Calculated properties

With hybrid DFT (HSE06), we obtain for Sc2Te3 (Fddd) (at 2 GPa) a distance from Sc to its farthest first-shell neighbor of 2.908 Å and a relative change in volume ΔV/V0 of -4.744 %.